Computed values

In3Al3PN5 (P3m1) by r²SCAN => heat of formation -0.55 eV/atom
Zr2SnSe6 (P-3m1) by rVV10 => heat of formation -0.97 eV/atom
MgCdZnSe2S (P1) by PBEsol => heat of formation -0.86 eV/atom
cadmium diarsenide (I4122) by r²SCAN+rVV10 => heat of formation -0.13 eV/atom [experimental value: formation enthalpy -17.5 kJ/mol, or -0.0605 eV/atom (tetragonal, 298 K)]
YHfIr2 intermetallic (P4/mmm) by MS1 => heat of formation -0.86 eV/atom
RbGeP (R3m) by LDA => heat of formation -0.34 eV/atom
strontium cadmium oxide (Sr2CdO3) (Immm) by TM => heat of formation -2.26 eV/atom
Na6OTe2 (Fm-3m) by HSE06 => heat of formation -1.04 eV/atom
Sb2S2Te (C2/m) by LDA (remark: doubtful: it includes the strain energy of another functional's geometry) => heat of formation -0.18 eV/atom
Sr2Au2PAs (P-6m2) by r²SCAN => heat of formation -1.05 eV/atom
silver zinc bromide (Ag2ZnBr4) (I-4) by LDA => heat of formation -0.79 eV/atom
Fe3Al2Sn intermetallic (P-3m1) by PBEsol => heat of formation -0.17 eV/atom
radium zirconium tin oxide (Ra2ZrSnO6) (Fm-3m) by PBEsol => heat of formation -2.83 eV/atom
NbAl intermetallic (Cm) by BEEF-vdW => heat of formation -0.26 eV/atom
IrCuAl2 (Cmme) by r²SCAN+SOC => heat of formation -0.71 eV/atom
zinc ruthenium boride (ZnRu2B2) (P4/mbm) by AM05 => heat of formation -0.21 eV/atom